Simulation summary

| crystal | case | functional | remark | electronic reaction energy [eV] | reaction free energy with each gas at 1 bar (200 °C) [eV] | reaction free energy with each gas at 1 bar (300 °C) [eV] | reaction free energy with each gas at 1 bar (400 °C) [eV] |
|---|---|---|---|---|---|---|---|
| reaction 4 CoAl(s) + Co(iPr-amd)2(g) → 4 AlN(s) + 5 Co(s) + 15/2 C(s) + 17/2 CH4(g) | iPr-amd: N,N'-diisopropylacetamidinate | optB88-vdW//rev-vdW-DF2 | this method missed its lab check, putting depositions too far uphill | -12.96 | -18.13 | -19.04 | -19.93 |
| reaction WCl6(gas) + 7/2 SiH3N(CH3)2(gas) ⟶ WSi2(solid) + 3/2 SiCl4(gas) + 7/2 HN(CH3)2(gas) + 7/2 H2(gas) | - | rev-vdW-DF2 | this method missed its lab check, putting depositions too far uphill | -3.87 | -5.88 | -6.31 | -6.74 |
| NbF5(g) + 5/3 SiH3CH3(g) = Nb(s) + 5/3 SiF3CH3(g) + 5/2 H2(g) | - | RPBE//rev-vdW-DF2 | this method missed its lab check, putting depositions too far uphill | -1.52 | -2.21 | -2.34 | -2.48 |
| reaction CoCp(CO)2(g) + 2 SiH4(g) → CoSi2(s) + CpH(g) + 2 CO(g) + 7/2 H2(g) | - | RPBE//rev-vdW-DF2 | this method missed its lab check, putting depositions too far uphill | 0.23 | -1.94 | -2.35 | -2.77 |